DFT results

Hg2(OH)Cl in P21/m / hybrid DFT (HSE06) / computed band gap E_g 3.18 eV
GaGe2Te in P-3m1 / hybrid DFT (HSE06) / computed band gap E_g 0.87 eV
Ti2HfS6 in R-3, #148 / hybrid DFT (HSE06) / computed band gap E_g 1.12 eV
BeUO4 in I41/amd / DD-r²SCANH with spin-orbit coupling / computed band gap E_g 2.40 eV
NaSCN in Pmn2_1, #31 / hybrid DFT (HSE06) / computed band gap E_g 5.11 eV
Rb3V5O14 in P31m / hybrid DFT (HSE06) / computed band gap E_g 3.51 eV
MgAg2GeSe4 in I-42m, #121 / hybrid DFT (HSE06) / computed band gap E_g 1.16 eV
NbSeBr3 in P6_3/m, #176 / hybrid DFT (HSE06) / computed band gap E_g 1.48 eV